Simulation summary

ωB97M-V//ωB97X-D3(BJ) gives gaseous V(SH)3⁻ (anion of: tris(sulfanyl)vanadium) a 2S+1 (ground state) of 4.
r²SCAN + transition-state theory with a kT/h prefactor gives a regular Si-Si bond near the interface of SiO2 on relaxed Si0.25Ge0.75(001) (0.7 Å into the Si0.25Ge0.75 from interface 2, total charge +1, reaction: Si-H-Si → Si-Si + H on a nearby anion) (remark: one path at one site in one model; the products have a lower arrangement; not checked against measurements) a log10 of the reverse-reaction rate per second with zero-point vibrational energy correction, 125 °C of -1.2 and a log10 of the reverse-reaction rate per second with zero-point vibrational energy correction, 400 °C of 4.8.
ωB97X-D3(BJ) predicts that gaseous FeF(CO)3⁻ (triplet, anion of: tricarbonylfluoroiron) has a r(Fe-F) of 1.875 Å, a distance between the central Fe atom and a coordinating C atom of 1.827 Å, a ∠C–Fe–C of 97 deg and a θ(C–Fe–F) of 120 deg.
r2SCAN predicts that interstitial H in amorphous In-Ga-Zn oxide (In:Ga:Zn = 3:2:1) (charge +1, as a hydroxyl whose O is bonded to In at 2.26 Å, In at 2.28 Å, In at 2.39 Å, In at 2.54 Å, with the next O 1.98 Å from H) (remark: a learned potential made the glass; this method's wavenumbers just missed their lab check) has a harmonic O-H stretching frequency of 3461 cm⁻¹, an oxygen–hydrogen bond length of 0.981 Å and a net Bader charge of H of 0.60 e.
r²SCAN ΔSCF on r²SCAN+rVV10 geometries gives a surface C atom (bonded to 3 H and Si; 0.5 Å below the surface's top heavy atom; one of 4 alike) of (101) face of alpha-cristobalite (SiO2) bearing 4.9 silicon-bonded CH3 groups per square nanometer (remark: its lab check passed, but had no case like this) a C 1s BE (vs. E_vac, one-point calibration to experiment) of 289.20 eV.
ωB97M-V//ωB97X-D3(BJ) gives the gas-phase dissociation Zn(SMe)2⁻ → Zn(SMe) + SMe⁻ (remark: not checked against measurements) a 0 K dissociation energy of 2.08 eV.
RPBE predicts that the coincidence interface of tetragonal MoSi2(110) with bcc Ta(110) (CSL-type match of 3:7 surface cells, in-plane rotation 24.7°, Ta strain 1.4% and -3.1%) (remark: not checked against measurements; an idealized interface) has a cleavage work within the MoSi2 film or substrate, leaving its interfacial layer attached of 3.43 J m-2.
DD-r²SCAN predicts that C on the O site in monoclinic HfO2 (space group P21/c) (at the O site with 4 Hf neighbors (average distance 2.20 Å), spin moment 1 μB in the +1 charge state and 0 μB in the 0 charge state, with the +1 charge state in a metastable structure) (remark: one charge is never the lowest (negative U); such values missed their lab check) has an E_em for electron capture at q = +1 (vertical, if radiative) of 2.00 eV and a vertical optical ionization energy, electron to the conduction band, initial charge state 0 of 4.48 eV.
HSE06 gives terbium-doped HfO2 in the polar Pca2_1 phase, Tb on 12.5% of cation sites with compensating V_O on 3.12% of O sites (cell and ions relaxed to zero stress, single Hf28Tb4O62 SQS cell) (remark: not checked against measurements) a lattice parameter a of 5.268 Å, a b lattice parameter of 5.079 Å and a lattice constant c of 5.131 Å.
DD-r²SCAN predicts that interstitial Nb in diamond cubic Si (space group Fd-3m) (net spin 1 μB at charge 0 and 0 μB at charge -1) has a mass-weighted displacement ΔQ between charge states 0 and -1 of 0.95 amu^½ Å and a maximum atomic displacement between charge states 0 and -1 of 0.06 Å.
PBEsol predicts that lanthanum-doped ZrO2 in the polar Pca2_1 phase, La on 6.25% of cation sites with compensating V_O on 1.56% of O sites (one Zr30La2O63 quasi-random supercell as a single-domain (001) film, equibiaxial strain of -1%, Voigt axes set with 1 on the long axis and 3 on the polarization vector counted from the fluorite structure) (remark: not checked against measurements) has a d33,f along the film normal of -3.80 pm/V.
r²SCAN ΔSCF on r²SCAN+rVV10 geometries gives a surface O atom (bonded to 3 Al, and to Ta of the adsorbate; 1.7 Å below the adsorbate-free surface's top heavy atom) beside intact adsorbed TaF5 on amorphous Al2O3 with 7.2 OH per nm² (coverage 0.90 per nm²) (remark: its lab check passed, but had no case like this; one small patch, and a learned potential made the glass; the surface is metastable, as it has a lower form; a bond of the surface opens) an O 1s binding energy (referenced to the vacuum level of the adsorbate-free surface, calibrated to one measured line) of 536.12 eV, an O 1s chemical shift referenced to the substrate's own O 1s line of 0.09 eV, an initial-state term of ΔE_B(O 1s) relative to the substrate line of 0.22 eV and an O 1s core-level shift from the substrate line (final-state part only) of -0.13 eV.
HSE06 predicts that Bi substituting for Se in free-standing monolayer InSe (remark: such sites, shapes and spins missed their lab check) has a net spin polarization N_↑ − N_↓ in the -1 charge state of 0.0 μB, a shortest Bi–In interatomic distance at charge -1 of 2.85 Å and a Bi Bader charge, charge state -1 of -0.24 e.
ωB97X-D3(BJ) predicts that gaseous Si(O)Me2 (name: dimethyloxosilicon) has a r(Si-O) of 1.519 Å, a distance between the central Si atom and a coordinating C atom of 1.856 Å, a ∠C–Si–C of 112 deg and a θ(C–Si–O) of 124 deg.
PBEsol predicts that wurtzite AlN with Mg on 16.7% of the cation sites and V on 8.33% of the cation sites (stress-free, one quasi-random Al36Mg8V4N48 cell, single domain) (remark: not checked against measurements) has a C11 of 320 GPa, a C12 of 130 GPa, a C13 of 110 GPa, a C33 of 273 GPa and a C44 of 94 GPa.
PBEsol gives a vacancy on O's site in β-Ga2O3 (space group C2/m) (threefold (two tetrahedral Ga neighbors) O site, neutral) (remark: a lower structure may have been missed; this charge state may not be the stable one) a distance from the vacancy site to its 2 nearest Ga neighbors of 1.60 Å and a 3rd shortest vacancy–Ga distance of 2.07 Å.
r²SCAN+rVV10 predicts that one Ga atom on a perfect, vacancy-free 1H-MoS2 ML sheet (freestanding) (remark: not checked against measurements) has an energy barrier for passing through the monolayer from the landing site of 4.98 eV.
r²SCAN+rVV10//rev-vdW-DF2 gives the reaction Ti(NH3)Br4* → TiBr4* + NH3* on N/Ti-terminated TiN(100) (remark: this method puts whole depositions too far uphill) a reaction energy E_rxn, non-interacting separate adsorbates of 0.15 eV.
r²SCAN-D4//ωB97X-D3(BJ) gives the dissociative ionization channel Sr(allyl)(g) + e⁻ → Sr(g) + allyl⁺(g) + 2 e⁻ (remark: not checked against measurements) a thermochemical threshold at 0 K of 10.08 eV.
LAK on r²SCAN geometries gives a Zn atom (neighbours O at 1.94, 1.95 and 1.96 Å; H at 1.69 Å; nearest metal In at 2.90 Å; 1.69 Å from the defect) at an O vacancy holding one H (charge +1; as H on metal; the missing O was bonded to 3 In and 1 Zn; nearest metals Zn at 1.8 Å, In at 2.2 Å, In at 2.4 Å, In at 2.6 Å and In at 3.2 Å) in amorphous multicomponent oxide with In, Ga and Zn cations in a mole ratio of 2:1:2 (remark: such values missed their lab check; a learned potential made the glass; the sign means little, as η is near 1) a C_Q(⁶⁷Zn) of 16.3 MHz and a η_Q of 0.94.
transition-state theory on r²SCAN+rVV10 predicts that the reaction [C4H11O3Si]* + Mo(CO)6 → [C4H11O3Si]Mo(CO)5* + CO at a full inhibitor layer of butyltrihydroxysilane (bound by Si(nBu)(OH)3 → SiC4H11O3* + ½ H2; 5.4 per nm²) on bare W(110) (1.48 nm² cell, gas at 10 Pa) (remark: not checked against measurements; from a constrained structure, not a true saddle; the final products' energy is unknown; with estimated vibrations) has a log10(net TOF / s⁻¹) at 150 °C, without competing reactions of -49.8, a log10(net TOF / s⁻¹) at 250 °C, without competing reactions of -40.8 and a log10(net TOF / s⁻¹) at 350 °C, without competing reactions of -34.6.
r2SCAN predicts that an O atom (bonded to 2 In and 2 Zn; 3.92 Å from the defect) at an O vacancy (charge +2; the missing O was bonded to 1 In, 2 Ga and 1 Zn; nearest metals Ga at 1.9 Å, Ga at 2.0 Å, Zn at 2.1 Å, In at 2.5 Å and Zn at 3.7 Å) in low-density non-crystalline InGaZnO4 (mass density 5.24 g/cm³) (remark: such values missed their lab check; a learned potential made the glass; includes a lasting rearrangement of the glass) has a NQCC C_Q for ¹⁷O of -2.24 MHz and a η_Q of 0.76.
r²SCAN+rVV10//rev-vdW-DF2 predicts that NH2 adlayer on the Si-terminated Mo5Si3 (110) facet (A = 1.01 nm²) (remark: not checked against measurements; the surface itself rearranges) has an adlayer formation energy per adsorbate at 9.9/nm², with gaseous NH3 and H2 as reference states of -0.49 eV, an adlayer formation energy per adsorbate at 11.9/nm², with gaseous NH3 and H2 as reference states of -0.38 eV, an adlayer formation energy per adsorbate at 13.9/nm², with gaseous NH3 and H2 as reference states of -0.21 eV and an adlayer formation energy per adsorbate at 15.9/nm², with gaseous NH3 and H2 as reference states of 0.06 eV.
a mean-field microkinetic model on rev-vdW-DF2 (worse than guessing on published processes) predicts that thermal atomic layer deposition of Ru on Ru(0001) from Ru(CO)5 and HCHO, with Ru(CO)5 dosed first (doses: 10 Pa for 2 s then 100 Pa for 10 s, with 5 s purges) (remark: this model missed its lab check; the model has no sink for the precursor's carbon, so any that stays limits growth; no growth of Ru, with solid C favoured; that may be false, as this functional puts deposition too far uphill; a gap in growth may be false, as a full layer can jam in the model) has a net GPC (Ru, 300 °C) of 0.00 atoms/nm² and a net GPC (Ru, 400 °C) of 0.00 atoms/nm².